Computed values

According to r2SCAN+U, Li2CeCoO4 (space group I-42m, tetragonal) has a me* (DOS) of 17 m0, an effective conduction band density of states (300 K) of 1.7e+21 cm⁻³, a splitting between the lowest CB and the next like-spin CB of 0.00 eV, a mh* of 7.9 m0, a mdh* of 15 m0 and an effective density of states in the valence band at room temperature of 1.4e+21 cm⁻³.
According to r2SCAN+U+rVV10, K2LiMoCl6 (space group R-3m) has a me* (DOS) of 2.3 m0, an effective conduction band density of states (300 K) of 8.7e+19 cm⁻³, a splitting between the lowest CB and the next like-spin CB of 0.12 eV, a mh* of 3.9 m0, a mdh* of 4.1 m0 and an effective density of states in the valence band at room temperature of 2.1e+20 cm⁻³.
According to r2SCAN, Na2(OH)Cl (space group P21/m, monoclinic) has a me* (DOS) of 0.45 m0, an effective conduction band density of states (300 K) of 7.5e+18 cm⁻³, an energy of the next conduction band above the lowest one of 2.79 eV, a mh* of 4.1 m0, a mdh* of 8.1 m0 and an effective density of states in the valence band at room temperature of 5.8e+20 cm⁻³.
At the r2SCAN+rVV10 level, C8H7BrN4 (space group Pca21, orthorhombic) shows a me* (DOS) of 4.8 m0, an effective conduction band density of states (300 K) of 2.7e+20 cm⁻³, an energy of the next conduction band above the lowest one of 0.00 eV, a mh* of 7.7 m0, a mdh* of 11 m0 and an effective density of states in the valence band at room temperature of 9.3e+20 cm⁻³.
At the r2SCAN+U level, Li2MnVF6 (space group R3) shows a me* (DOS) of 0.39 m0, an effective conduction band density of states (300 K) of 6.1e+18 cm⁻³, a splitting between the lowest CB and the next like-spin CB of 2.36 eV, an energy separation to the opposite-spin conduction band minimum of 0.28 eV, a mdh* of 45 m0 and an effective density of states in the valence band at room temperature of 7.5e+21 cm⁻³.
According to r2SCAN+rVV10, SrHfCl6 (space group R-3, rhombohedral) has a me* (DOS) of 5.6 m0, an effective conduction band density of states (300 K) of 3.3e+20 cm⁻³, an energy of the next conduction band above the lowest one of 0.02 eV, a mh* of 7.1 m0, a mdh* of 21 m0 and an effective density of states in the valence band at room temperature of 2.4e+21 cm⁻³.
At the r2SCAN+rVV10 level, C13H12N4O (space group P-1, triclinic) shows a me* (DOS) of 4.6 m0, an effective conduction band density of states (300 K) of 2.5e+20 cm⁻³, an energy of the next conduction band above the lowest one of 0.05 eV, a mh* of 12 m0, a mdh* of 7.0 m0 and an effective density of states in the valence band at room temperature of 4.7e+20 cm⁻³.
At the r2SCAN+rVV10 level, C32H20Cl4Cu2N2O8 (space group C2/m, monoclinic) shows a me* (DOS) of 17 m0, an effective conduction band density of states (300 K) of 1.7e+21 cm⁻³, a splitting between the lowest CB and the next like-spin CB of 0.98 eV, a mh* of 3.2 m0, a mdh* of 7.9 m0 and an effective density of states in the valence band at room temperature of 5.6e+20 cm⁻³.
According to r2SCAN+rVV10, K3GaTe3 (space group P21/c, monoclinic) has a me* (DOS) of 0.99 m0, an effective conduction band density of states (300 K) of 2.5e+19 cm⁻³, an energy of the next conduction band above the lowest one of 0.38 eV, a mh* of 2.3 m0, a mdh* of 3.6 m0 and an effective density of states in the valence band at room temperature of 1.7e+20 cm⁻³.
According to r2SCAN+rVV10, La2H2I3Cl (space group P3m1, trigonal) has a me* (DOS) of 2.0 m0, an effective conduction band density of states (300 K) of 7.1e+19 cm⁻³, an energy of the next conduction band above the lowest one of 0.14 eV, a mh* of 2.3 m0, a mdh* of 5.3 m0 and an effective density of states in the valence band at room temperature of 3.1e+20 cm⁻³.
At the r2SCAN+rVV10 level, C8H10Cl2N6Zn (space group C2/c, monoclinic) shows a me* (DOS) of 2.8 m0, an effective conduction band density of states (300 K) of 1.2e+20 cm⁻³, an energy of the next conduction band above the lowest one of 0.11 eV, a mh* of 5.2 m0, a mdh* of 7.7 m0 and an effective density of states in the valence band at room temperature of 5.4e+20 cm⁻³.
At the r2SCAN+rVV10 level, SrSiAs2 (space group C2/c, monoclinic) shows a me* (DOS) of 0.45 m0, an effective conduction band density of states (300 K) of 7.5e+18 cm⁻³, an energy of the next conduction band above the lowest one of 0.18 eV, a mh* of 1.9 m0, a mdh* of 3.9 m0 and an effective density of states in the valence band at room temperature of 1.9e+20 cm⁻³.
According to r2SCAN+rVV10, (NO)(BrF4) (space group I4cm, tetragonal) has a me* (DOS) of 5.3 m0, an effective conduction band density of states (300 K) of 3.1e+20 cm⁻³, an energy of the next conduction band above the lowest one of 0.00 eV, a mh* of 11 m0, a mdh* of 20 m0 and an effective density of states in the valence band at room temperature of 2.2e+21 cm⁻³.
According to r2SCAN+rVV10, ScPuCl5 (space group C2/c, monoclinic) has a me* (DOS) of 3.0 m0, an effective conduction band density of states (300 K) of 1.3e+20 cm⁻³, a splitting between the lowest CB and the next like-spin CB of 0.00 eV, an energy separation to the opposite-spin conduction band minimum of 0.21 eV, a mh* of 5.9 m0 and a mdh* of 5.6 m0.
At the r2SCAN level, TlSO3Cl (space group R-3m, rhombohedral) shows a me* (DOS) of 3.3 m0, an effective conduction band density of states (300 K) of 1.5e+20 cm⁻³, an energy of the next conduction band above the lowest one of 0.53 eV, a mh* of 7.7 m0, a mdh* of 27 m0 and an effective density of states in the valence band at room temperature of 3.4e+21 cm⁻³.
According to r2SCAN+U+rVV10, CsBaCo2Br8 (space group P-1, triclinic) has a me* (DOS) of 11 m0, an effective conduction band density of states (300 K) of 9.1e+20 cm⁻³, a splitting between the lowest CB and the next like-spin CB of 2.51 eV, a mh* of 6.3 m0, a mdh* of 6.6 m0 and an effective density of states in the valence band at room temperature of 4.3e+20 cm⁻³.
According to r2SCAN+U+rVV10, Mg2VI6 (space group P-31m, trigonal) has a me* (DOS) of 9.9 m0, an effective conduction band density of states (300 K) of 7.8e+20 cm⁻³, a splitting between the lowest CB and the next like-spin CB of 0.01 eV, a mh* of 5.2 m0, a mdh* of 5.0 m0 and an effective density of states in the valence band at room temperature of 2.8e+20 cm⁻³.
At the r2SCAN level, SrAgSeF (space group P4/nmm, tetragonal) shows a me* (DOS) of 0.31 m0, an effective conduction band density of states (300 K) of 4.4e+18 cm⁻³, an energy of the next conduction band above the lowest one of 2.03 eV, a mh* of 0.95 m0, a mdh* of 3.5 m0 and an effective density of states in the valence band at room temperature of 1.7e+20 cm⁻³.
According to r2SCAN+U, MgCr2O(PO4)2 (space group Pnma, orthorhombic) has a me* (DOS) of 7.3 m0, an effective conduction band density of states (300 K) of 4.9e+20 cm⁻³, a splitting between the lowest CB and the next like-spin CB of 0.00 eV, an energy separation to the opposite-spin conduction band minimum of 0.62 eV, a mh* of 8.1 m0 and a mdh* of 9.2 m0.
According to r2SCAN+U, CsV2P5O16 (space group Pc, monoclinic) has a me* (DOS) of 11 m0, an effective conduction band density of states (300 K) of 9e+20 cm⁻³, a splitting between the lowest CB and the next like-spin CB of 0.00 eV, an energy separation to the opposite-spin conduction band minimum of 1.26 eV, a mh* of 13 m0 and a mdh* of 7.9 m0.
At the r2SCAN level, Sr2LaPuO6 (space group P21/c, monoclinic) shows a me* (DOS) of 34 m0, an effective conduction band density of states (300 K) of 5e+21 cm⁻³, a splitting between the lowest CB and the next like-spin CB of 0.00 eV, a mh* of 8.6 m0, a mdh* of 7.2 m0 and an effective density of states in the valence band at room temperature of 4.8e+20 cm⁻³.
At the r2SCAN level, GaHfF5 (space group C2/c, monoclinic) shows a me* (DOS) of 5.4 m0, an effective conduction band density of states (300 K) of 3.2e+20 cm⁻³, an energy of the next conduction band above the lowest one of 0.03 eV, a mh* of 1.9 m0, a mdh* of 2.6 m0 and an effective density of states in the valence band at room temperature of 1.1e+20 cm⁻³.
At the r2SCAN+rVV10 level, K3H2I (space group P-3m1, trigonal) shows a me* (DOS) of 1.3 m0, an effective conduction band density of states (300 K) of 3.6e+19 cm⁻³, an energy of the next conduction band above the lowest one of 1.11 eV, a mh* of 4.0 m0, a mdh* of 8.4 m0 and an effective density of states in the valence band at room temperature of 6.1e+20 cm⁻³.
At the r2SCAN+U level, HfWO4 (space group Cmmm, orthorhombic) shows a me* (DOS) of 2.1 m0, an effective conduction band density of states (300 K) of 7.5e+19 cm⁻³, a splitting between the lowest CB and the next like-spin CB of 1.38 eV, a mh* of 1.7 m0, a mdh* of 2.5 m0 and an effective density of states in the valence band at room temperature of 1e+20 cm⁻³.
At the r2SCAN+rVV10 level, CeGaTe2 (space group P21/m, monoclinic) shows a me* (DOS) of 4.8 m0, an effective conduction band density of states (300 K) of 2.7e+20 cm⁻³, a splitting between the lowest CB and the next like-spin CB of 0.01 eV, a mh* of 20 m0, a mdh* of 11 m0 and an effective density of states in the valence band at room temperature of 9.3e+20 cm⁻³.
According to r2SCAN+rVV10, Tl2TbHoS4 (space group P2/m) has a me* (DOS) of 1.4 m0, an effective conduction band density of states (300 K) of 4e+19 cm⁻³, an energy of the next conduction band above the lowest one of 0.04 eV, a mh* of 0.36 m0, a mdh* of 0.40 m0 and an effective density of states in the valence band at room temperature of 6.4e+18 cm⁻³.
According to r2SCAN, LiInNb3Cl9 (space group P-1, triclinic) has a me* (DOS) of 12 m0, an effective conduction band density of states (300 K) of 1.1e+21 cm⁻³, an energy of the next conduction band above the lowest one of 0.00 eV, a mh* of 2.0 m0, a mdh* of 1.8 m0 and an effective density of states in the valence band at room temperature of 5.9e+19 cm⁻³.
At the r2SCAN+U level, CsLiMoF6 (space group C2, monoclinic) shows a me* (DOS) of 23 m0, an effective conduction band density of states (300 K) of 2.8e+21 cm⁻³, a splitting between the lowest CB and the next like-spin CB of 2.90 eV, an energy separation to the opposite-spin conduction band minimum of 1.10 eV, a mdh* of 21 m0 and an effective density of states in the valence band at room temperature of 2.5e+21 cm⁻³.
According to r2SCAN, Pb2YbSbO6 (space group C2/m, monoclinic) has a me* (DOS) of 11 m0, an effective conduction band density of states (300 K) of 8.8e+20 cm⁻³, a splitting between the lowest CB and the next like-spin CB of 1.94 eV, an energy separation to the opposite-spin conduction band minimum of 1.98 eV, a mh* of 3.4 m0 and a mdh* of 7.4 m0.
According to r2SCAN+rVV10, TaIBr3 (space group Immm) has a me* (DOS) of 3.0 m0, an effective conduction band density of states (300 K) of 1.3e+20 cm⁻³, an energy of the next conduction band above the lowest one of 0.37 eV, a mh* of 6.9 m0, a mdh* of 14 m0 and an effective density of states in the valence band at room temperature of 1.3e+21 cm⁻³.
According to r2SCAN+U, Sr4CoHfO8 (space group Cmmm) has a me* (DOS) of 15 m0, an effective conduction band density of states (300 K) of 1.5e+21 cm⁻³, a splitting between the lowest CB and the next like-spin CB of 0.21 eV, a mh* of 3.3 m0, a mdh* of 4.8 m0 and an effective density of states in the valence band at room temperature of 2.6e+20 cm⁻³.
At the r2SCAN level, Cs3KCu2F9 (space group P-3m1, trigonal) shows a me* (DOS) of 14 m0, an effective conduction band density of states (300 K) of 1.4e+21 cm⁻³, a splitting between the lowest CB and the next like-spin CB of 0.15 eV, a mh* of 48 m0, a mdh* of 17 m0 and an effective density of states in the valence band at room temperature of 1.8e+21 cm⁻³.